Calculated properties

Ta2CN [P4/mmm] by RPBE (remark: −0.29 eV on another face) -> adsorption energy of atomic nitrogen at the GGA-RPBE level -0.04 eV
Hf$_{2}$Zr$_{2}$Co$_{2}$In$_{5}$ [Pbam] by r²SCAN -> ΔE$_{f}$ -0.36 eV atom⁻¹
Ca4Ti4O11 [P1] by r2SCAN+U (remark: the crystal is unstable) -> ΔE for O$_{2}$ release 7.23 eV per molecule
La2MgNbO6 [P21/c] by r²SCAN -> ΔE$_{f}$ -3.34 eV atom⁻¹
NiMnSc$_{2}$O$_{6}$ [P2$_{1}$/c] by r2SCAN+U+rVV10 -> calculated density 5.09 g/cc, ΔE vs. competing phases 12 meV/atom
alpha-Sr$_{3}$(PO$_{4}$)$_{2}$ [R$\bar{3}$m], (0001) facet by r²SCAN -> surface energy per unit area 0.63 J/m^2
CuIn$_{5}$Se$_{4}$S$_{4}$ [F$\bar{4}$3m] by r²SCAN -> volume 23.7 A^3/atom
ordered Hg$_{0.2}$Cd$_{0.8}$Te [R3m] by a fit to the RPA's screening (on r2SCAN's bands) -> reciprocal screening length 1.12 Å⁻¹